crystal; space group; case; method; remark; result
ZrNbSiC; P-6m2; -; DFT-PBEsol; without LO-TO splitting; highest phonon wavenumber at q = 0 (without LO–TO splitting) 600 cm-1
HgMoO4; C2/c; +1.2% (100) biaxial strain; DD-RSH-CAM; -; theoretical direct band gap 4.867 eV
BaCuZn2; R-3m; -; DFT (LDA); -; volume per atom 21.7 Å³ per atom
Ta2AsP; Cm; -; DFT-PBEsol; -; theoretical E_gap 0.00 eV
NiAgCu2; I-4m2; -; HISS; -; theoretical E_gap 0.00 eV
BeZnSnPbAs4; I-4; -; DFT-PBEsol; -; "maximum zone-centre phonon frequency ω_max of the modelled cell 520.9 cm-1; mixing energy relative to BeZnSn2As4 and BeZnPb2As4 in the I-4 structure -2.435 meV per atom"
FeCoNi2; P4/mmm; +1% (001) biaxial strain; r2SCAN+SOC; -; "mean density of states in a window of roughly ±0.2 eV centred on EF 0.575 states/eV per atom; largest local spin magnetic moment μ_spin 3.020 Bohr magnetons; largest magnitude of the atomic orbital moment μL 0.070 Bohr magnetons"
MgZnS2; Pmmn; -; PBE0; -; theoretical direct band gap 3.121 eV